{"formula": "tetragonal ScHfSb", "sg": "I4/mmm, no. 139", "xc": "r²SCAN+rVV10", "compression modulus [GPa]": 96}
{"formula": "tetragonal UTcIr₂", "sg": "P4/mmm, no. 123", "xc": "r²SCAN", "compression modulus [GPa]": 279}
{"formula": "Ni7ZnP2", "sg": "I4/mmm", "xc": "r²SCAN", "compression modulus [GPa]": 199}
{"formula": "Li2SrSnTe4", "sg": "I-42m", "xc": "r²SCAN+rVV10", "compression modulus [GPa]": 28}
{"formula": "orthorhombic CdZn₂Se₂S", "sg": "Cmc2₁, no. 36", "xc": "r²SCAN+rVV10", "compression modulus [GPa]": 66}
{"formula": "tetragonal Hf₂Zn", "sg": "I4/mmm, no. 139", "xc": "r²SCAN", "compression modulus [GPa]": 118}
{"formula": "monoclinic CeAgP₄O₁₂", "sg": "P2₁/c, no. 14", "xc": "r²SCAN+U", "compression modulus [GPa]": 51}
{"formula": "orthorhombic Ba₃In₂Sn₃", "sg": "Cmcm, no. 63", "xc": "GGA-PBEsol", "compression modulus [GPa]": 31}